With GGA-PBEsol, we obtain for Au2Ge2Sm (I4/mmm, #139) a density of states within about 0.2 eV of the Fermi level of 2.172 states/eV per atom, a spin polarisation near the Fermi level of 86.08 % and a largest spin moment on one atom of 5.438 μB.
Calculations on SrPd5Ga2 (Immm) (+1.2% biaxial strain in the (100) plane) with r²SCAN yield a density of states within about 0.2 eV of the Fermi level of 0.293 states/eV per atom, an energy relative to the unstrained cell of 2.828 meV/atom and a mean in-plane stress, positive in tension of 2.026 GPa.
Calculations on Pt2SSe5Ti (P3m1, #156) with rSCAN yield a density of states within about 0.2 eV of the Fermi level of 0.128 states/eV per atom.
With r²SCAN, we obtain for RhSn2 (I4/mcm) (-2% biaxial strain in the (110) plane) a density of states within about 0.2 eV of the Fermi level of 0.355 states/eV per atom, an energy relative to the unstrained cell of 11.77 meV/atom and a mean in-plane stress, positive in tension of -4.900 GPa.